Simulation summary

We ran r2SCAN+rVV10 on the etch step *Y + *OH + HBr(g) → *Y-Br + H2O(g) (HBr turning OH into H2O; once the site has reacted with 1 HBr) on clean bixbyite Y₂O₃(111) surface (1.94 nm² cell) and found that its Y-Br distance at the transition state (a bond that the reaction forms) is 3.44 Å, its O-H distance at the transition state (a bond that the reaction forms) is 1.42 Å, its scissile Br–H bond length in the transition structure is 1.56 Å, its O-Y distance at the transition state (a bond that the reaction breaks, shortest of 3) is 2.43 Å and its O-Y distance at the transition state (a bond that the reaction breaks, longest of 3) is 2.81 Å.